Q: What does transition-state theory on optB88-vdW//r²SCAN+rVV10 give for the reaction O-H* + WCl5 → O-WCl4* + HCl at a full inhibitor layer of acetic acid (bound by AcOH + OH* → C2H3O2* + H2O; 5.4 per nm²) on OH-terminated amorphous Al₂O₃ (7.2 OH nm⁻²) (in-plane cell area 1.11 nm², pressure of the gas 10 Pa) (remark: not checked against measurements; a surface atom is drawn up, over an unknown barrier; an unconfirmed saddle; one patch of a glass that a learned potential made; other bonds change too; the reference layer relaxed to a lower form; the slab has a lower form; with estimated vibrations)?
A: The Arrhenius activation energy of the reaction from the adsorbed state (400 °C) is 2.78 eV, the log10 of the rate constant of the reaction from the adsorbed state in s⁻¹ (400 °C) is -6.9 and the log10 of the reaction probability per collision (400 °C) is -15.9.

Task: estimate the binary-encounter-Bethe (BEB) theory on Hartree-Fock orbitals with an ωB97M-V threshold result for gaseous TaF5(C2H4) (name: (ethylene)pentafluorotantalum) (remark: not checked against measurements; Hartree-Fock's electronic state may differ from DFT's).
Answer: peak total electron-impact ionization cross section 12.0 Å² and electron energy at the peak of the ionization cross section 110 eV

Task: estimate the RPBE//rev-vdW-DF2 result for Sc3P (space group Pnma) (remark: not checked against measurements).
Answer: harmonic enthalpy of formation at 298 K (from solid Sc and black phosphorus) -0.804 eV/atom

Q: What does PBEsol ΔSCF on r²SCAN+rVV10 geometries give for a B atom (in B2H6; bonded to 3 H, and to N of the surface) of reacted B2H6 (rearranged) on amorphous Si₃N₄ surface with 4.3 NH₂ and 4.3 NH groups per nm² (surface concentration Γ = 0.86 nm⁻²) (remark: its lab check passed, but had no case like this; one small patch, and a learned potential made the glass; the surface is metastable, as it has a lower form; other products may be lower)?
A: The core-level B 1s binding energy (from the vacuum level of the adsorbate-free surface, calibrated to one measured line) is 193.50 eV.